crystal	symmetry	theory	remark	orientationally averaged effective hole mass (harmonic average) [m_0]
BaClPSr	R3m	DFT-PBEsol	doubtful	0.838